Simulation summary

| Formula | Space group | Case | Theory | Remark | Result |
|---|---|---|---|---|---|
| SnO2 glass | - | reaction Sn-O + CH3OH → Sn-OCH3 + H-O of one molecule with one Sn-O bond, attack at the Sn of one SnO6 unit, 2.11 Å bond taken as typical, leaving O shared by 3 Sn at 104° and 104° to this bond | r2SCAN on r2SCAN+rVV10 geometries | the same calculation in r2SCAN+rVV10 missed its lab check on reaction energies; a learned potential made the glass; other bonds change too; the search is unsure in glasses with a metal; the molecule falls apart with no barrier; includes a lasting rearrangement of the glass | reaction energy (from the free gas and the empty glass, negative if favourable) 3.98 eV |
| AlIr | Pm-3m | Cr diffusion via vacancies, substitutional on the Al site, paired with V_Al | PBEsol on r2SCAN geometries | not checked against measurements | solute-vacancy binding energy (positive if they attract) -0.06 eV |